[r²SCAN+rVV10] a free-standing (100) film of 12 cation layers cut from antipolar orthorhombic (Pbca) Hf0.5Zr0.5O2, indexed on a 10.0 × 5.2 × 5.1 Å cell, Hf and Zr in alternate planes, bare (remark: not checked against measurements): average Bader charge per cation in cation layer 1 from each surface, both sides averaged = 2.58 e, average Bader charge per cation in cation layer 2 from each surface, both sides averaged = 2.66 e, average Bader charge per cation in cation layer 3 from each surface, both sides averaged = 2.67 e, average Bader charge per cation in cation layer 4 from each surface, both sides averaged = 2.67 e, average Bader charge per cation in cation layer 5 from each surface, both sides averaged = 2.67 e, average Bader charge per cation in cation layer 6 from each surface, both sides averaged = 2.67 e
[HSE06+D3(BJ)] O vacancy with added 2 H near the interface of amorphous HfO2 on monolayer WSe2, at a depth of 2.0 Å in amorphous HfO2 from interface 1 (remark: one site in one model; the defect moves or rebonds away from this site; includes a wider rearrangement of the stack; a lower structure may be missing; not checked against measurements): binding energy (positive if bound) relative to 2 separate atoms of interstitial H 5.3 Å into the amorphous HfO2 (Fermi level at mid-gap of monolayer WSe2) = 0.82 eV, binding energy (positive if bound) relative to 2 separate atoms of interstitial H 5.3 Å into the amorphous HfO2 (Fermi level at the CBM of monolayer WSe2) = 2.88 eV
[RPBE//r²SCAN+rVV10] bare Ru(0001) surface, reaction PhPO3H2 → C6H6O3P* + H* (by C-H scission; PhPO3H2 = phenylphosphonic acid), lateral cell area: 1.01 nm² (remark: not checked against measurements): reaction energy from the separated reactants to the adsorbed products = -0.54 eV
[one-shot HSE06 on r²SCAN+rVV10 orbitals and geometries] a free-standing (10-10) film of 7 cation layers cut from wurtzite (P63mc) AlN, bare (remark: not checked against measurements; the k-mesh can miss a band edge): electron affinity E_vac − EC (bulk EC, avg. of both faces) = 1.22 eV
[HSE] alpha-aluminium oxide (R-3c), defect pair of the H interstitial and Cl on the O site, charge +1, spin 1/2, about C1 symmetry, nucleus: O with 4 Al at 1.86 to 2.00 Å and 1 H at 2.04 Å, 2.04 Å from the atom with the most spin, mean of 2 alike (remark: this charge is never the stable one): isotropic part of the ¹⁷O hyperfine tensor = -41.3 MHz, ¹⁷O anisotropic hfi parameter (A∥ − a)/2 = -10.2 MHz, ¹⁷O quadrupole coupling constant = 2.19 MHz, nuclear quadrupole coupling asymmetry η = 0.52, net unpaired spin inside the atomic Voronoi polyhedron = 0.056 electrons, s-orbital spin population in the atom's PAW sphere = 0.005 electrons
[r²SCAN] wurtzite GaN (P63mc), interstitial Ti, in the lowest form on its migration path (remark: the supercell may bias an open shell's anisotropy; not checked against measurements): lowest eigenvalue of the elastic dipole tensor in charge state +3, with the Fermi level at the VBM (positive for lattice expansion) = 14.0 eV, intermediate principal value of the elastic dipole tensor (positive = expansive) for charge state +3, Fermi level at the VBM = 24.6 eV, largest principal value of the elastic dipole tensor in charge state +3 with the Fermi level at the VBM (positive for lattice expansion) = 24.9 eV
[r²SCAN+rVV10] amorphous SiO2 with 4.1 OH per nm², etch step (*O)2Si(OH)2 + H2O(g) → (*O)Si(OH)3 + *OH (H2O breaking the Si-O back bond; once the site has reacted with 1 H2O), at the Si that starts bonded to O at 1.61, O at 1.63, O at 1.63 and O at 1.63 Å, whose 1.63 Å bond breaks, 1.45 nm² cell (remark: one patch of a glass that a learned potential made; one site of one small amorphous model; the surface is metastable, as it has a lower form): vacuum-referenced highest occupied eigenvalue of the slab prior to the step = -8.05 eV, slab LUMO energy vs. vacuum before the reaction step = -1.75 eV, dipole change Δμ per cell along the outward surface normal (adsorbed-product state minus starting surface) = 0.07 e Å
[rev-vdW-DF2] CH3I* → CH3* + I* on the Al-terminated θ-CuAl2(001) surface (remark: not checked against measurements): reaction energy at infinite separation of the adsorbed species = -1.66 eV
[RPBE//r²SCAN+rVV10] a-AlOF, reaction Al* + F* + HBr(g) → AlBr* + HF(g) at a top Al atom (originally bonded to 4 F and 2 O), 1.39 nm² supercell with the surface rebuilt (remark: not checked against measurements; one site of one small amorphous model): reaction energy of the ligand's uptake = 0.49 eV
[GGA-PBEsol] Al,Ce-codoped t-Hf0.5Zr0.5O2 (P42/nmc) with 6.25% Al and 3.12% Ce on the cation sublattice and 1.56% of O sites vacant for charge compensation, zero pressure, one Zr15Hf14Al2CeO63 SQS (remark: the same calculation in r2SCAN+rVV10 missed its lab check; the tetragonal cell is distorted, and is tetragonal only on average; the cell is held, and may deform if free): mean static relative permittivity at constant strain = 35.8, lowest principal clamped static permittivity ε^S = 21.4, intermediate principal low-frequency dielectric constant at constant strain, ionic plus electronic = 41.0, largest principal static εr at constant strain = 45.1
[r²SCAN] tungstic oxide (WO3) (P2_1/c), F on the O site, 4e site, 2-fold W coordination, ⟨d⟩ = 1.91 Å: fluorine Bader net charge at a total defect charge of +1 = -0.73 e
[r²SCAN ΔSCF on r²SCAN+rVV10 geometries] bare amorphous InGaZnO4, surface Zn atom (bonded to 3 O; 1.9 Å below the surface's top heavy atom; one of 2 alike) (remark: its lab check passed, but had no case like this; one small patch, and a learned potential made the glass): Zn 2p3/2 binding energy shift relative to the substrate peak = 0.98 eV, initial-state contribution to the Zn 2p3/2 core-level shift relative to the substrate peak = 0.88 eV, final-state term of ΔEB(Zn 2p3/2) relative to the substrate peak = 0.10 eV
[optB88-vdW//rev-vdW-DF2] loss of one H atom from adsorbed AlH3F to the Al/Rh-terminated RhAl(110) surface, leaving AlH2F* and H* (remark: this method puts whole depositions too far uphill): reaction energy at infinite separation of the adsorbed species = -0.17 eV
[r²SCAN with HSE06 band edges] polar orthorhombic hafnium dioxide (Pca2_1), Ar interstitial, under the most favourable growth conditions for the dopant, Δμ_Ar = 0 eV relative to the elemental phase (remark: a lower state may be missing; an unsure finite-size correction; not checked against measurements): E_form at the VBM (q = +4) = 3.41 eV
[r²SCAN] Ca-doped tetragonal (P42/nmc) Hf0.5Zr0.5O2 with Ca on 6.25% of cation sites and compensating vacancies on 3.12% of O sites, in-plane lattice fixed to the polar phase's (001) plane at -2% biaxial strain, most stable orientation of this phase, one Hf15Zr15Ca2O62 special quasirandom structure (remark: not checked against measurements; the tetragonal cell is distorted, and is tetragonal only on average): shortest pseudocubic lattice parameter = 4.955 Å, intermediate-length cell edge in the pseudocubic setting = 5.167 Å, longest pseudocubic lattice constant = 5.209 Å
[ωB97X-D3(BJ)] gaseous Al(SiHCl2)(CH3)2: electric dipole moment = 3.07 D